Simulation summary

When ordered Ge0.4Sn0.6 (No. 160) (biaxially strained by +4.5% in the (0001) plane) is calculated with r2SCAN, the atomic volume is 32.3 Å³ per atom.